- triclinic Ta7Nb8C16Bi [P-1, #2]: r2SCAN lowest optical phonon frequency at Γ 83 cm⁻¹, ω_max(Γ) without LO-TO splitting 668 cm⁻¹
- monoclinic BaBi2O4 [C2/m, #12]: r2SCAN+rVV10 lowest optical phonon frequency at Γ 38 cm⁻¹, maximum phonon frequency ω_max at Γ (with NAC) 673 cm⁻¹